1. L12 LaSn3 (Pm-3m): revPBE (remark: doubtful) density of states N(E) averaged over approximately EF ± 0.2 eV 0.580 states/eV per atom, average band velocity magnitude at EF 6.320 10⁵ m/s
2. γ-titanium aluminide: PBE density of states N(E) averaged over approximately EF ± 0.2 eV 0.887 states/eV per atom, average band velocity magnitude at EF 3.758 10⁵ m/s
3. orthorhombic WHfO4 (Cmmm), (010) face, slab thickness = 13.9 Å: PBEsol density of states N(E) averaged over approximately EF ± 0.2 eV 0.711 states/eV per atom
4. CsCl-type LiMg, (110) face, slab thickness = 9.7 Å: PBEsol density of states N(E) averaged over approximately EF ± 0.2 eV 0.504 states/eV per atom